DFT results

Rb3KCu2As2 in Pm, on the lattice of Rb3KCu2P2; DD-PBE0; calculated band gap: 2.00 eV